The reaction Ga* + 3 F* + 3 CH4(g) → Ga vacancy + Ga(CH3)3(g) + 3 HF(g) at a top Ga atom (originally bonded to 5 F) on GaF$_3$ in the amorphous phase (1.39 nm² cell) was studied in RPBE//r2SCAN+rVV10 (remark: r2SCAN+rVV10 missed its lab check on which materials etch; one site of one small amorphous model), where its overall reaction energy per atom removed equals 4.55 eV. Within rev-vdW-DF2//r2SCAN+rVV10, the reaction Al* + 3 F* + Zn(C2H5)2(g) → Al vacancy + AlF2(C2H5)(g) + ZnF(C2H5)(g) at a top Al atom (originally bonded to 4 F and 2 O) on AlOF in the amorphous phase (in a rebuilt form of the surface, 1.39 nm² cell) (remark: r2SCAN+rVV10 missed its lab check on which materials etch; one site of one small amorphous model) is found to have an overall reaction energy per atom removed of 5.16 eV. The reaction Hf* + 4 F* + 3 HBr(g) → Hf vacancy + HfFBr3(g) + 3 HF(g) at a top Hf atom (originally bonded to 6 F) on HfF$_4$ in the amorphous phase (1.39 nm² cell) was studied in RPBE//r2SCAN+rVV10 (remark: r2SCAN+rVV10 missed its lab check on which materials etch; one site of one small amorphous model), where its overall reaction energy per atom removed equals 1.40 eV. The reaction La* + 3 F* + 2 Si(CH3)3(OCH3)(g) → La vacancy + LaF(OCH3)2(g) + 2 SiF(CH3)3(g) at a top La atom (originally bonded to 9 F) on (0001) LaF$_3$ surface (1.33 nm² cell) was studied in rev-vdW-DF2//r2SCAN+rVV10 (remark: r2SCAN+rVV10 missed its lab check on which materials etch), where its overall reaction energy per atom removed equals 5.55 eV. The reaction Li* + F* + SiI4(g) → Li vacancy + LiI(g) + SiFI3(g) at a top Li atom (originally bonded to 5 F) on (100) LiF surface (1.18 nm² cell) was studied in r2SCAN+rVV10 (remark: this method missed its lab check on which materials etch), where its overall reaction energy per atom removed equals 3.07 eV. Within r2SCAN+rVV10, the reaction Hf* + 4 F* + NH3(g) → Hf vacancy + HfF4(NH3)(g) at a top Hf atom (originally bonded to already come out onto the surface, 6.3 Å from its site, and has 6 F) on fluorinated ($\bar{1}$11) surface of monoclinic HfO$_2$ with 18.3 F atoms per nm² (in a rebuilt form of the surface, 1.31 nm² cell) (remark: not checked against measurements; the surface has many rebuilt forms, and lower ones may exist; the surface is metastable, as it has a lower form) is found to have an overall reaction energy per atom removed of 1.73 eV. Within RPBE//r2SCAN+rVV10, the etch reaction HfO2(s) + 4 CF3COOH(g) → Hf(CF3COO)4(g) + 2 H2O(g) of HfO$_2$(s) (P21/c) (remark: only r2SCAN+rVV10 has a lab check's verdict) is found to have an overall reaction energy per atom removed of 0.32 eV. Within RPBE//r2SCAN+rVV10, the reaction Sc* + 3 F* + 3 Al(CH3)3(g) → Sc vacancy + Sc(CH3)3(g) + 3 AlF(CH3)2(g) at a top Sc atom (originally bonded to 6 F) on hexacoordinate site on the (100) face of ScF$_3$ (1.62 nm² cell) (remark: r2SCAN+rVV10 missed its lab check on which materials etch; includes a rearrangement of the surface; the vacancy's form may be peculiar to r2SCAN+rVV10) is found to have an overall reaction energy per atom removed of 5.93 eV. Within RPBE//r2SCAN+rVV10, the reaction Co* + 2 HCl(g) + 2 PMe3(g) → CoCl2(PMe3)2(g) + H2(g) at the added Co atom (originally bonded to 3 Co) on Co(0001) with an adatom (1.31 nm² cell) (remark: not checked against measurements; another spin state is close in energy) is found to have an overall reaction energy per atom removed of -2.05 eV. Within ωB97M-V//r2SCAN+rVV10, the etch reaction LaCl3(s) + 3 Hhfac(g) → La(hfac)3(g) + 3 HCl(g) of bulk LaCl3 (P63/m) (remark: only r2SCAN+rVV10 has a lab check's verdict) is found to have an overall reaction energy per atom removed of 2.21 eV. Within RPBE//r2SCAN+rVV10, the etch reaction MgO(s) + 2 HCl(g) + 2 PMe3(g) → MgCl2(PMe3)2(g) + H2O(g) of MgO(s) (Fm-3m) (remark: only r2SCAN+rVV10 has a lab check's verdict) is found to have an overall reaction energy per atom removed of -0.90 eV. Within HSE06-D3(BJ)//r2SCAN+rVV10, the etch reaction ZrF4(s) + 3 CH4(g) → ZrF(CH3)3(g) + 3 HF(g) of bulk ZrF4 (C2/c) (remark: only r2SCAN+rVV10 has a lab check's verdict) is found to have an overall reaction energy per atom removed of 9.35 eV. Within RPBE//r2SCAN+rVV10, the etch reaction AlF3(s) + TMEDA(g) → AlF3(TMEDA)(g) (TMEDA = tetramethylethylenediamine) of AlF$_3$(s) (R-3c) (remark: only r2SCAN+rVV10 has a lab check's verdict) is found to have an overall reaction energy per atom removed of 0.49 eV. The etch reaction MgCl2(s) + 2 PEt3(g) → MgCl2(PEt3)2(g) of bulk MgCl2 (R-3m) was studied in rev-vdW-DF2//r2SCAN+rVV10 (remark: only r2SCAN+rVV10 has a lab check's verdict), where its overall reaction energy per atom removed equals 0.28 eV. The etch reaction MgF2(s) + 2 HCl(g) → MgCl2(g) + 2 HF(g) of bulk MgF2 (P42/mnm) was studied in r2SCAN+rVV10, where its overall reaction energy per atom removed equals 3.96 eV. Within RPBE//r2SCAN+rVV10, the etch reaction InF3(s) + 2 PMe3(g) → InF3(PMe3)2(g) of InF$_3$(s) (R-3c) (remark: only r2SCAN+rVV10 has a lab check's verdict) is found to have an overall reaction energy per atom removed of 0.01 eV.